[DFT-r2SCAN] Ir in Fm-3m, free-standing 1.09 nm thick (110) film, 8 atomic layers, with 9.5 N atoms/nm² adsorbed in an ordered layer on the top face, 300 K, current along [001] (remark: not checked against measurements; the adsorbed layer is unstable against desorbing as molecules): conductance per unit width in the ballistic limit = 14.2 G₀/nm, ballistic conductance per unit area = 1.01 ×10¹⁵ S/m², ballistic conductance per unit area relative to bulk = 0.498, CRTA conductivity divided by the bulk value at identical τ = 0.210
[RPBE on rescaled r2SCAN geometries] Mo in Im-3m, suspended (111)-oriented film, 0.73 nm in thickness,, 8 atomic layers, 300 K, current along [1-21] (remark: not checked against measurements): G_ball/W (ΔE_F = -0.2 eV) = 7.31 G₀/nm, G_ball/W (ΔE_F = -0.1 eV) = 7.14 G₀/nm, G_ball/W (ΔE_F = +0.1 eV) = 4.97 G₀/nm, G_ball/W (ΔE_F = +0.2 eV) = 5.18 G₀/nm